Calculated properties

1. amorphous In-Ga-Zn oxide (In:Ga:Zn = 3:1:2), O atom (bonded to 2 In and 1 Zn; 2.70 Å from the defect) at an O vacancy (charge +2; the missing O was bonded to 1 In, 1 Ga and 1 Zn; nearest metals Zn at 1.8 Å, Ga at 2.0 Å, In at 2.6 Å, In at 3.3 Å and In at 3.4 Å): r2SCAN (remark: not checked against measurements; a learned potential made the glass; the structure isn't a minimum in HSE06; without the cell's charged background, about 0.2 eV higher per unit of positive charge; with the core hole its sign may differ) initial-state O 1s binding-energy shift (relative to its element's mean in the defect-free film) -0.48 eV, initial-state O 1s binding-energy shift (relative to the same atom without the defect) -0.15 eV
2. surface reaction MoCl₄_ads → MoCl₃_ads + Cl_ads on Mo(321) with 7.2 × 10¹⁴ cm⁻² of preadsorbed Cl, cell cross-section 1.11 nm^2: optB88-vdW//rev-vdW-DF2 (remark: the same calculation in rev-vdW-DF2 missed its lab check on clean surfaces' barriers; the saddle has no imaginary mode on a rigid slab; the layer rearranges into a higher form than its reference, and a lower one may exist; the saddle is mainly another motion than the bond's breaking) energy of the transition state relative to the gas-phase reactant -2.90 eV, energy of the transition state less that on the clean surface, both relative to the gas 2.93 eV
3. hydroxylated α-Al₂O₃(0001) with 15.3 bridging OH per nm², reaction O-H* + Y(MeCp)3 → O-Y(MeCp)2* + MeCpH (first ligand exchange), slab area 1.37 nm² per cell: HSE06-D3(BJ)//r2SCAN+rVV10 lowest unoccupied level of the slab (after the step, with any gaseous product gone, relative to vacuum) -1.55 eV
4. ordered Hf₀.₅Zr₀.₅O₂ (space group Pc), V_O–Mg_Hf, polar orthorhombic phase, Hf and Zr in alternate (001) planes, charge -1, spin 1/2, on the O site with 2 Hf and 1 Zr at a mean 2.11 Å, about C1 symmetry, nucleus: O with 1 Hf at 2.01 Å, 1 Zr at 2.10 Å and 1 Mg at 2.12 Å, 3.14 Å from the atom with the most spin: PBEsol on HSE06 geometries isotropic ¹⁷O hyperfine coupling a -20.0 MHz, axial ¹⁷O hyperfine coupling b (A∥ = a + 2b) -2.59 MHz, quadrupole coupling eQVzz/h of ¹⁷O 0.72 MHz, net spin on the atom (in its Voronoi cell) 0.038 electrons
5. IrAl (space group Pm-3m), Cu migration by the vacancy mechanism, on Ir's site, paired with a vacancy of Ir: r2SCAN (remark: this method missed its lab check; the ideal crystal is unstable in this method; may not be converged with the cell's size; an upper bound) activation energy of diffusion at a fixed vacancy concentration 4.88 eV
6. InAs (space group F-43m), under a constant hydrostatic tension of 2 GPa: r2SCAN lattice constant a 6.188 Å [expt.: InAs (zincblende, F-43m) at ambient pressure: a = 6.058 Å (300 K)]
7. amorphous In-Ga-Zn oxide (In:Ga:Zn = 1:1:4), O atom (of a hydroxyl; neighbours Zn at 2.03 Å (which has 4 O), Zn at 2.12 Å (5 O), In at 2.14 Å (5 O); H at 0.995 Å; 1.0 Å from the defect) at interstitial H (charge +1; as a hydroxyl; nearest metals Zn at 2.4 Å, Zn at 2.4 Å, Zn at 2.4 Å, Zn at 2.6 Å and In at 2.7 Å): r2SCAN with half a core hole (remark: such values missed their lab check; a learned potential made the glass; includes a lasting rearrangement of the glass) shift of the onset of the O K-edge absorption (relative to the same atom without the defect) 1.53 eV, shift of the centroid of the O K-edge absorption (relative to the same atom without the defect) 1.65 eV
8. amorphous In-Zn oxide (In:Zn = 1:3), O atom (bonded to 2 In and 2 Zn; 2.60 Å from the defect) at an O vacancy holding one H (charge -1; as H on metal; the missing O was bonded to 2 In and 1 Zn; nearest metals Zn at 1.9 Å, In at 2.1 Å, In at 2.2 Å, Zn at 2.6 Å and Zn at 2.9 Å): r2SCAN (remark: not checked against measurements; a learned potential made the glass; it may ionize in a larger cell; metals trap two of the electrons, and in HSE06 such forms are almost never as stable as charge +1; without the cell's charged background, about 0.2 eV higher per unit of positive charge; with the core hole its sign may differ) initial-state O 1s binding-energy shift (relative to its element's mean in the defect-free film) -0.24 eV, initial-state O 1s binding-energy shift (relative to the same atom without the defect) -0.24 eV